formula, system, method, remark, result
a 5-layer stack of WSe2 in AbA CaC BcB AbA BaB stacking, "sites lettered from the bottom, anions in capitals", r2SCAN+rVV10, not checked against measurements, "difference in mean electrostatic potential at the atomic sites (layer 2 minus layer 1, counted from the bottom) 54.5 mV; areal density of electrons transferred upward from layer 1 to layer 2 -1.48 ×10¹² cm⁻²; difference in mean electrostatic potential at the atomic sites (layer 3 minus layer 2, counted from the bottom) 48.9 mV; areal density of electrons transferred upward from layer 2 to layer 3 -1.44 ×10¹² cm⁻²; difference in mean electrostatic potential at the atomic sites (layer 4 minus layer 3, counted from the bottom) 47.8 mV; areal density of electrons transferred upward from layer 3 to layer 4 -1.44 ×10¹² cm⁻²"
5-layer stack of BN in Ab Ca Ab Bc Cb stacking, "stacking listed bottom to top, anions in uppercase", rev-vdW-DF2, not checked against measurements, "difference in mean electrostatic potential at the atomic sites (layer 2 minus layer 1, counted from the bottom) -103.0 mV; difference in mean electrostatic potential at the atomic sites (layer 3 minus layer 2, counted from the bottom) 137.8 mV; difference in mean electrostatic potential at the atomic sites (layer 4 minus layer 3, counted from the bottom) 138.1 mV; difference in mean electrostatic potential at the atomic sites (layer 5 minus layer 4, counted from the bottom) -24.3 mV"
a 4-layer stack of MoS2 in AbA CaC BcB CbC stacking, "sites lettered from the bottom, anions in capitals", rev-vdW-DF2 with spin-orbit coupling, not checked against measurements, "difference in mean electrostatic potential at the atomic sites (layer 2 minus layer 1, counted from the bottom) 71.3 mV; difference in mean electrostatic potential at the atomic sites (layer 3 minus layer 2, counted from the bottom) 61.6 mV; difference in mean electrostatic potential at the atomic sites (layer 4 minus layer 3, counted from the bottom) -9.0 mV"
AbA BcB CaC AbA homostructure of 4 WS2 monolayers, "stacking listed bottom to top, anions in uppercase", optB86b-vdW, not checked against measurements, "difference in mean electrostatic potential at the atomic sites (layer 2 minus layer 1, counted from the bottom) -49.6 mV; difference in mean electrostatic potential at the atomic sites (layer 3 minus layer 2, counted from the bottom) -57.9 mV; difference in mean electrostatic potential at the atomic sites (layer 4 minus layer 3, counted from the bottom) -64.4 mV"